Calculated properties

Calculations on a two-dimensional (2D) nanosheet of Mo3Re2S7Te3 [Cm] (2-layer slab) with rVV10 (remark: doubtful) yield a work function Φ of 5.24 eV.

With r2SCAN+SOC, we obtain for the (11-20) IrB surface [P-6m2] (4.5 Å thick) a work function Φ of 5.45 eV.

With BEEF-vdW, we obtain for a (100)-oriented slab of LaPdGaAl2 (approximately 9 Å in thickness, {100}-oriented in the parent tetragonal frame, indium in place of the outermost aluminum) a work function Φ of 4.20 eV.

With r2SCAN, we obtain for a (001)-oriented slab of Ta2Rh2In (~8 Å thick, indexed on the ordered crystal's axes, outermost Ta replaced by Mo) a work function Φ of 4.29 eV.

With r2SCAN+SOC, we obtain for the (0001) surface of Pt8Ag [P-31m] (20.4 Å film) a work function Φ of 5.66 eV.

With v2-sregTM, we obtain for the (110) Sc2RuIn surface [P4/mmm] (6.9 Å thick) a work function Φ of 4.17 eV.

With LDA, we obtain for the (10-10) Zr3Pt2AuAl3 surface [P-62m] (5.9 Å thick) a work function Φ of 3.36 eV.

With LDA, we obtain for the (101) LaRhAsF surface [P4/nmm] (10.9 Å thick) a work function Φ of 2.87 eV.

Calculations on the (110) TiVAl2 surface [P4/mmm] (3.8 Å thick) with r2SCAN+rVV10 yield a work function Φ of 4.13 eV.

Calculations on the (100) CaTi2Ga4 surface [I4/mmm] (6.8 Å thick) with PBEsol yield a work function Φ of 4.47 eV.

Calculations on the (110) Heusler ScPd2In surface [Fm-3m] (6.9 Å thick) with r2SCAN+SOC yield a work function Φ of 4.16 eV.

With HISS, we obtain for a (100)-oriented slab of Fe4Ni5 (approximately 11 Å thick, {110} in cubic notation, with ruthenium replacing the outermost iron) (remark: doubtful: the cells may be in different spin or electronic states, so their differences needn't come from the stated change) a work function Φ of 4.35 eV.

With PBEsol, we obtain for the (001) V3CrMn surface [Cmcm] (8.1 Å thick) a work function Φ of 4.79 eV.

Calculations on the (100) surface of Y2ZrP3 [I4/mmm] (7.7 Å film) with r2SCAN+SOC yield a work function Φ of 3.62 eV.

With HISS, we obtain for the (100) TaPd3 surface [Pmmn] (9.1 Å thick) a work function Φ of 4.73 eV.

Calculations on the (110) SrLaCoH6 surface [F-43m] (7.7 Å thick) with r2SCAN (remark: doubtful) yield a work function Φ of 2.93 eV.